First-principles data

sodium aluminum selenide NaAlSe2 (space group I4/mcm, tetragonal)
functional: r2SCAN meta-GGA
m* of holes parallel to the (001) plane: 0.69 m₀
hole eff. mass (c direction): 2.2 m₀

Ba2ZnSi2S7 (space group C2/c)
functional: r²SCAN+rVV10
hole effective mass at 2° from the a axis: 1.1 m₀
hole effective mass at 2° from the normal to the ab plane: 1.1 m₀
b-axis hole mass mh,b: 2.9 m₀

Na2MoF8 (space group P1)
functional: r2SCAN meta-GGA
m* of holes at 18° from the c-axis: 31 m₀

Rb3LaSm2S6 (space group C2/m)
functional: r²SCAN+rVV10
hole effective mass along the a axis: 0.78 m₀
b-axis hole mass mh,b: 0.78 m₀
hole effective mass mh* normal to the (001) plane: 4.1 m₀

CdZnTeSe (space group R3m, rhombohedral)
functional: r²SCAN+rVV10
m* of holes parallel to the (001) plane: 0.38 m₀
hole eff. mass (c direction): 1.6 m₀

TeSe2 (space group P-3m1)
functional: r²SCAN+rVV10
m* of holes parallel to the (001) plane: 0.34 m₀
hole eff. mass (c direction): 0.33 m₀

calcium magnesium fluoride CaMgF4 (space group Cmc2_1, orthorhombic)
functional: r2SCAN meta-GGA
hole effective mass along the a axis: 5.2 m₀
b-axis hole mass mh,b: 16 m₀
hole eff. mass (c direction): 17 m₀

CaSiCl (space group R-3m)
functional: r²SCAN+rVV10
m* of holes parallel to the (001) plane: 1.4 m₀
hole eff. mass (c direction): 0.65 m₀